First-principles data

## free-standing fluorite-type CeO$_{2}$ (Fm-3m) nanosheet with (100) faces and 6 cation layers, double-sided HF adsorption, 1 per side per 29 Å² cell
r²SCAN+rVV10 results
remark: not checked against measurements
mean bond distance from surface OH to its 2 neighbouring cations: 2.34 Å
average q$_{Bader}$ of surface OH bound to 2 cations: -0.61 e